First-principles data

Q: What does r2SCAN give for LaCuHgAu (space group Amm2) (1 + 1 superlattice)?
A: The crystal density is 10.98 g/cm³, the mean nearest-neighbour distance is 2.858 Å, the lattice parameter a is 4.533 Å, the unit-cell parameter b is 6.768 Å, the c is 11.83 Å and the mean nearest-neighbour (NN) distance of gold for a coordination number of 10 is 3.020 Å.

Task: estimate the r2SCAN result for MoWIrPt<sub>5</sub> (space group Cm) (2 + 2 superlattice).
Answer: crystal density 19.79 g/cm³, mean nearest-neighbour distance 2.702 Å, lattice parameter a 9.613 Å, unit-cell parameter b 5.499 Å, c 9.189 Å and cell angle beta (conventional cell) 90.01 degrees

Q: What does r2SCAN give for In<sub>2</sub>Cu<sub>5</sub>Ir<sub>5</sub> (space group P2/m) (1 + 1 superlattice)?
A: The crystal density is 14.46 g/cm³, the mean nearest-neighbour distance is 2.596 Å, the lattice parameter a is 4.784 Å, the unit-cell parameter b is 2.819 Å, the c is 12.84 Å and the cell angle beta (conventional cell) is 90.39 degrees.

Q: What does r2SCAN give for Cu2PdAuSn2 (space group P4/nmm) (2 + 2 superlattice)?
A: The crystal density is 10.68 g/cm³, the mean nearest-neighbour distance is 2.661 Å, the lattice parameter a is 3.977 Å, the c is 13.13 Å, the mean nearest-neighbour (NN) distance of gold for a coordination number of 9 is 2.748 Å and the mean nearest-neighbour (NN) distance of palladium for a coordination number of 9 is 2.722 Å.

Q: What does PBEsol give for Co<sub>4</sub>Pt<sub>2</sub>Cu<sub>3</sub>Ni<sub>3</sub> (space group Pmm2) (1 + 1 superlattice)?
A: The crystal density is 11.87 g/cm³, the mean nearest-neighbour distance is 2.456 Å, the lattice parameter a is 2.584 Å, the unit-cell parameter b is 4.122 Å, the c is 13.04 Å and the mean nearest-neighbour (NN) distance of nickel for a coordination number of 12 is 2.534 Å.

Task: estimate the r2SCAN result for Pt<sub>2</sub>B (space group P4/mmm).
Answer: crystal density 17.14 g/cm³, mean nearest-neighbour distance 2.328 Å, lattice parameter a 3.799 Å, c 2.692 Å and mean nearest-neighbour (NN) distance of platinum for a coordination number of 15 2.963 Å

Q: What does r2SCAN give for InNbO4 (space group Cmcm)?
A: The crystal density is 5.076 g/cm³, the mean nearest-neighbour distance is 1.890 Å, the lattice parameter a is 6.014 Å, the unit-cell parameter b is 8.875 Å, the c is 6.662 Å and the mean nearest-neighbour (NN) distance of niobium for a coordination number of 4 is 1.855 Å.

Q: What does r2SCAN give for GeScBiS<sub>2</sub>Te<sub>2</sub> (space group Pmm2) (2 + 2 superlattice)?
A: The crystal density is 5.236 g/cm³, the mean nearest-neighbour distance is 2.601 Å, the lattice parameter a is 5.548 Å, the unit-cell parameter b is 6.004 Å, the c is 12.30 Å and the mean nearest-neighbour (NN) distance of scandium for a coordination number of 6 is 2.830 Å.

Q: What does r2SCAN give for ordered PdAl<sub>0.5</sub>Ga<sub>0.5</sub> (space group P4/mmm) (3 + 3 superlattice)?
A: The crystal density is 8.935 g/cm³, the mean nearest-neighbour distance is 2.646 Å, the lattice parameter a is 3.044 Å, the c is 18.63 Å, the mean nearest-neighbour (NN) distance of aluminum for a coordination number of 8 is 2.639 Å and the mean nearest-neighbour (NN) distance of gallium for a coordination number of 8 is 2.669 Å.

Q: What does HSE06 give for cubic perovskite YAlO<sub>3</sub>?
A: The crystal density is 5.482 g/cm³, the mean nearest-neighbour distance is 1.990 Å, the lattice parameter a is 3.675 Å and the mean nearest-neighbour (NN) distance of yttrium for a coordination number of 12 is 2.599 Å.
Measurements on YAlO3 (orthorhombic, Pnma) find a density of 5.35 g/cm³ (single crystal, undoped).

Task: estimate the PBEsol result for U2SbAsSe2 (space group P-4m2) (1 + 1 superlattice).
Answer: crystal density 10.36 g/cm³, mean nearest-neighbour distance 2.869 Å, lattice parameter a 3.998 Å, c 8.325 Å, mean nearest-neighbour (NN) distance of antimony for a coordination number of 8 2.979 Å and mean nearest-neighbour (NN) distance of arsenic for a coordination number of 8 2.979 Å

Q: What does r2SCAN give for PtMn4 (space group I4/m) (remark: not the ground state; doubtful: two programs disagree under PBEsol)?
A: The crystal density is 12.00 g/cm³.

Q: What does HSE06 give for SnSe2 (space group I-42d)?
A: The crystal density is 4.569 g/cm³, the mean nearest-neighbour distance is 2.539 Å, the lattice parameter a is 6.239 Å, the c is 10.33 Å and the mean nearest-neighbour (NN) distance of selenium for a coordination number of 2 is 2.539 Å.
Measurements on SnSe2 (trigonal, P-3m1) find a density of 6.01 g/cm³.

Q: What does r2SCAN give for PbSeS (space group P4/nbm) (2 + 2 superlattice)?
A: The crystal density is 6.891 g/cm³, the mean nearest-neighbour distance is 2.533 Å, the lattice parameter a is 6.321 Å, the c is 15.36 Å, the mean Se NN distance is 2.372 Å and the mean S NN distance is 2.084 Å.

Task: estimate the PBEsol result for V<sub>3</sub>Cr<sub>3</sub>Au<sub>2</sub> (space group R32) (1 + 1 superlattice) (remark: doubtful).
Answer: crystal density 10.97 g/cm³, mean nearest-neighbour distance 2.434 Å, lattice parameter a 6.709 Å, mean nearest-neighbour (NN) distance of vanadium for a coordination number of 14 2.759 Å and mean nearest-neighbour (NN) distance of chromium for a coordination number of 14 2.749 Å

Q: What does r2SCAN give for Zr2Pd4ZnGa (space group P-3m1) (1 + 1 superlattice)?
A: The crystal density is 9.052 g/cm³, the mean nearest-neighbour distance is 2.650 Å, the lattice parameter a is 4.289 Å, the c is 8.557 Å, the mean nearest-neighbour (NN) distance of gallium for a coordination number of 6 is 2.587 Å and the mean nearest-neighbour (NN) distance of zinc for a coordination number of 6 is 2.586 Å.

Task: estimate the PBEsol result for Ti<sub>4</sub>CrWAl<sub>2</sub>Ga<sub>2</sub> (space group P2/m) (2 + 2 superlattice).
Answer: crystal density 6.606 g/cm³, mean nearest-neighbour distance 2.558 Å, lattice parameter a 6.786 Å, unit-cell parameter b 3.385 Å, c 6.792 Å and cell angle beta (conventional cell) 90.09 degrees

Task: estimate the HSE06 result for ordered Ba<sub>0.5</sub>Sr<sub>0.5</sub>MgO<sub>4</sub> (space group C2) (2 + 2 superlattice).
Answer: crystal density 4.313 g/cm³, mean nearest-neighbour distance 1.756 Å, lattice parameter a 6.547 Å, unit-cell parameter b 3.884 Å, c 24.34 Å and cell angle beta (conventional cell) 92.45 degrees

Q: What does HSE06 give for Y2InGaC2O2 (space group P3m1) (2 + 2 superlattice)?
A: The crystal density is 5.965 g/cm³, the mean nearest-neighbour distance is 2.138 Å, the lattice parameter a is 3.528 Å, the c is 21.61 Å, the mean nearest-neighbour (NN) distance of gallium for a coordination number of 4 is 2.092 Å and the mean nearest-neighbour (NN) distance of indium for a coordination number of 4 is 2.220 Å.

Task: estimate the r2SCAN result for ordered AgSbTe<sub>0.5</sub>Se<sub>0.5</sub> (space group P2<sub>1</sub>/c) (2 + 2 superlattice).
Answer: crystal density 5.885 g/cm³, mean nearest-neighbour distance 2.665 Å, lattice parameter a 8.866 Å, unit-cell parameter b 6.464 Å, c 13.12 Å and cell angle beta (conventional cell) 90.03 degrees

Task: estimate the r2SCAN result for AgAuIn<sub>4</sub> (space group P-3m1) (4 + 4 superlattice).
Answer: crystal density 9.256 g/cm³, mean nearest-neighbour distance 2.870 Å, lattice parameter a 3.461 Å, c 52.85 Å, mean nearest-neighbour (NN) distance of silver for a coordination number of 6 2.903 Å and mean nearest-neighbour (NN) distance of gold for a coordination number of 6 2.837 Å

Task: estimate the r2SCAN result for ordered LaPd<sub>2</sub>SbAs<sub>0.5</sub>P<sub>0.5</sub> (space group P2<sub>1</sub>/m) (2 + 2 superlattice).
Answer: crystal density 8.351 g/cm³, mean nearest-neighbour distance 2.689 Å, lattice parameter a 9.129 Å, unit-cell parameter b 4.563 Å, c 10.05 Å and cell angle beta (conventional cell) 90.19 degrees

Task: estimate the r2SCAN result for Ni2Al (space group I4/mcm).
Answer: crystal density 6.716 g/cm³, mean nearest-neighbour distance 2.345 Å, lattice parameter a 5.352 Å, c 4.985 Å and mean nearest-neighbour (NN) distance of nickel for a coordination number of 15 2.736 Å

Q: What does PBEsol give for ordered Ta<sub>0.5</sub>Nb<sub>0.5</sub>FeNi<sub>2</sub> (space group Pmma) (2 + 2 superlattice)?
A: The crystal density is 10.88 g/cm³, the mean nearest-neighbour distance is 2.511 Å, the lattice parameter a is 5.027 Å, the unit-cell parameter b is 3.746 Å, the c is 10.05 Å and the mean nearest-neighbour (NN) distance of tantalum for a coordination number of 12 is 2.560 Å.